Calculated properties

Task: estimate the r²SCAN result for KEuP4O12 (P2_1).
Answer: stiffness matrix element C44 28.8 GPa, stiffness matrix element C55 51.0 GPa, stiffness matrix element C66 40.7 GPa, stiffness matrix element C15 -7.8 GPa, stiffness matrix element C25 -11.1 GPa and stiffness matrix element C35 1.4 GPa

Task: estimate the r²SCAN result for Y2IrZn intermetallic (P2_1/m).
Answer: stiffness matrix element C11 116 GPa, stiffness matrix element C12 80.1 GPa, stiffness matrix element C13 58.7 GPa, stiffness matrix element C22 123 GPa, stiffness matrix element C23 80.1 GPa and stiffness matrix element C33 109 GPa

Task: estimate the r²SCAN result for YTiIr2Al (I-4m2).
Answer: stiffness matrix element C11 177 GPa, stiffness matrix element C12 134 GPa, stiffness matrix element C13 137 GPa, stiffness matrix element C33 233 GPa, stiffness matrix element C44 17.6 GPa and stiffness matrix element C66 52.0 GPa

Q: What does r²SCAN give for strontium manganese zirconium sulfide (Sr2MnZrS5) (Cmc2_1)?
A: The stiffness matrix element C44 is 26.8 GPa, the stiffness matrix element C55 is 29.1 GPa and the stiffness matrix element C66 is 31.2 GPa.

Q: What does r²SCAN give for NbRh6Sn intermetallic (P4/mmm)?
A: The stiffness matrix element C11 is 371 GPa, the stiffness matrix element C12 is 183 GPa, the stiffness matrix element C13 is 184 GPa, the stiffness matrix element C33 is 353 GPa, the stiffness matrix element C44 is 145 GPa and the stiffness matrix element C66 is 161 GPa.

Q: What does r²SCAN give for Ca3Al2P4 (Pnnm)?
A: The stiffness matrix element C44 is 57.0 GPa, the stiffness matrix element C55 is 46.4 GPa and the stiffness matrix element C66 is 34.6 GPa.

Task: estimate the r²SCAN result for strontium zirconium fluoride (Sr5Zr3F22) (P2_12_12).
Answer: stiffness matrix element C44 54.9 GPa, stiffness matrix element C55 32.9 GPa and stiffness matrix element C66 35.2 GPa

Task: estimate the r²SCAN result for Hf5CoAs3 (Pnma).
Answer: stiffness matrix element C11 259 GPa, stiffness matrix element C12 97.4 GPa, stiffness matrix element C13 101 GPa, stiffness matrix element C22 244 GPa, stiffness matrix element C23 107 GPa and stiffness matrix element C33 219 GPa

Task: estimate the r2SCAN+U result for strontium manganese oxide (SrMn2O6) (P-31m).
Answer: stiffness matrix element C11 201 GPa, stiffness matrix element C12 125 GPa, stiffness matrix element C13 60.4 GPa, stiffness matrix element C33 115 GPa, stiffness matrix element C44 39.0 GPa and stiffness matrix element C15 24.3 GPa

Task: estimate the r²SCAN result for Nb2Ni2Sn intermetallic (Cmmm).
Answer: stiffness matrix element C11 286 GPa, stiffness matrix element C12 126 GPa, stiffness matrix element C13 149 GPa, stiffness matrix element C22 301 GPa, stiffness matrix element C23 102 GPa and stiffness matrix element C33 223 GPa

Task: estimate the r²SCAN result for yttrium iridium silicide (Y2IrSi) (Amm2).
Answer: stiffness matrix element C44 42.1 GPa, stiffness matrix element C55 37.8 GPa and stiffness matrix element C66 47.6 GPa

Task: estimate the r2SCAN+rVV10 result for strontium zinc phosphide (Sr2ZnP2) (Cmc2_1).
Answer: stiffness matrix element C44 27.2 GPa, stiffness matrix element C55 43.0 GPa and stiffness matrix element C66 42.0 GPa

Task: estimate the r²SCAN result for Rb2HAsO4·2H2O (P21/c).
Answer: stiffness matrix element C11 33.5 GPa, stiffness matrix element C12 18.9 GPa, stiffness matrix element C13 23.3 GPa, stiffness matrix element C22 47.2 GPa, stiffness matrix element C23 27.1 GPa and stiffness matrix element C33 37.8 GPa

Q: What does r²SCAN give for scandium titanium gold oxide (Sc2TiAuO) (P4/mmm)?
A: The stiffness matrix element C11 is 252 GPa, the stiffness matrix element C12 is 75.0 GPa, the stiffness matrix element C13 is 84.1 GPa, the stiffness matrix element C33 is 254 GPa, the stiffness matrix element C44 is 65.2 GPa and the stiffness matrix element C66 is 89.6 GPa.

Task: estimate the r²SCAN result for Sr2Rh4CuSn3 intermetallic (P-4m2).
Answer: stiffness matrix element C11 139 GPa, stiffness matrix element C12 69.0 GPa, stiffness matrix element C13 91.2 GPa, stiffness matrix element C33 144 GPa, stiffness matrix element C44 35.1 GPa and stiffness matrix element C66 36.9 GPa

Q: What does r²SCAN give for potassium vanadium sulfide (KV5S8) (Cm)?
A: The stiffness matrix element C11 is 114 GPa, the stiffness matrix element C12 is 33.1 GPa, the stiffness matrix element C13 is 38.1 GPa, the stiffness matrix element C22 is 144 GPa, the stiffness matrix element C23 is 38.0 GPa and the stiffness matrix element C33 is 113 GPa.

Task: estimate the r2SCAN+rVV10 result for barium palladium antimonide (BaPdSb) (I4_1md).
Answer: stiffness matrix element C11 85.4 GPa, stiffness matrix element C12 37.8 GPa, stiffness matrix element C13 49.1 GPa, stiffness matrix element C33 109 GPa, stiffness matrix element C44 24.5 GPa and stiffness matrix element C66 28.1 GPa

Task: estimate the r²SCAN result for Li6Ho(BO3)3 (P2_1/c).
Answer: stiffness matrix element C44 51.5 GPa, stiffness matrix element C55 33.8 GPa, stiffness matrix element C66 50.8 GPa, stiffness matrix element C15 14.2 GPa, stiffness matrix element C25 -4.8 GPa and stiffness matrix element C35 2.7 GPa

Task: estimate the r²SCAN result for Sr2MgSn2 intermetallic (C2/m).
Answer: stiffness matrix element C46 2.2 GPa

Q: What does r2SCAN+rVV10 give for MnC10O2N8H8 (P-1)?
A: The stiffness matrix element C24 is -1.7 GPa, the stiffness matrix element C25 is 4.4 GPa, the stiffness matrix element C26 is -0.4 GPa, the stiffness matrix element C34 is 7.2 GPa, the stiffness matrix element C35 is 6.8 GPa and the stiffness matrix element C36 is -5.6 GPa.

Task: estimate the r²SCAN result for BaCu(SeO4)2 (P-1).
Answer: stiffness matrix element C44 25.2 GPa, stiffness matrix element C55 33.4 GPa, stiffness matrix element C66 34.2 GPa, stiffness matrix element C14 -14.1 GPa, stiffness matrix element C15 -5.9 GPa and stiffness matrix element C16 6.1 GPa

Q: What does r²SCAN give for Zr6C2ON3 (C2/m)?
A: The stiffness matrix element C11 is 424 GPa, the stiffness matrix element C12 is 128 GPa, the stiffness matrix element C13 is 141 GPa, the stiffness matrix element C22 is 436 GPa, the stiffness matrix element C23 is 147 GPa and the stiffness matrix element C33 is 427 GPa.

Task: estimate the r²SCAN result for FeGeAsO (Pmc21) (remark: elastically unstable).
Answer: stiffness matrix element C11 149 GPa, stiffness matrix element C12 61.2 GPa, stiffness matrix element C13 19.2 GPa, stiffness matrix element C22 95.7 GPa, stiffness matrix element C23 36.4 GPa and stiffness matrix element C33 43.4 GPa

Q: What does r²SCAN give for MgTiIrZn intermetallic (F-43m)?
A: The stiffness matrix element C11 is 184 GPa, the stiffness matrix element C12 is 128 GPa and the stiffness matrix element C44 is 81.1 GPa.

Q: What does r²SCAN give for La2ScZn (Imm2)?
A: The stiffness matrix element C44 is 16.5 GPa, the stiffness matrix element C55 is 33.1 GPa and the stiffness matrix element C66 is 30.6 GPa.

Task: estimate the r²SCAN result for vanadium nickel gallium carbide (V4NiGaC2) (P-6m2).
Answer: stiffness matrix element C11 373 GPa, stiffness matrix element C12 125 GPa, stiffness matrix element C13 133 GPa, stiffness matrix element C33 352 GPa and stiffness matrix element C44 106 GPa

Task: estimate the r²SCAN result for Y2PtCu3 intermetallic (Pmm2).
Answer: stiffness matrix element C44 10.9 GPa, stiffness matrix element C55 25.2 GPa and stiffness matrix element C66 26.1 GPa

Q: What does r2SCAN+U give for VP4O12 (P2_1)?
A: The stiffness matrix element C46 is -4.4 GPa.

Task: estimate the r2SCAN+rVV10 result for BiN3S4Cl4 (P-1).
Answer: stiffness matrix element C24 -1.2 GPa, stiffness matrix element C25 -1.4 GPa, stiffness matrix element C26 0.5 GPa, stiffness matrix element C34 -0.1 GPa, stiffness matrix element C35 -1.3 GPa and stiffness matrix element C36 0.5 GPa

Task: estimate the r²SCAN result for Sr3Au8 (Immm).
Answer: stiffness matrix element C44 12.1 GPa, stiffness matrix element C55 17.8 GPa and stiffness matrix element C66 18.8 GPa

Task: estimate the r²SCAN result for Sr3Mg2Ag4 intermetallic (C2/m).
Answer: stiffness matrix element C11 51.0 GPa, stiffness matrix element C12 23.2 GPa, stiffness matrix element C13 25.2 GPa, stiffness matrix element C22 64.1 GPa, stiffness matrix element C23 33.8 GPa and stiffness matrix element C33 57.3 GPa

Task: estimate the r2SCAN+rVV10 result for Ba8Au3Zn intermetallic (R-3m).
Answer: stiffness matrix element C11 21.9 GPa, stiffness matrix element C12 9.7 GPa, stiffness matrix element C13 8.0 GPa, stiffness matrix element C33 13.6 GPa, stiffness matrix element C44 5.1 GPa and stiffness matrix element C14 1.1 GPa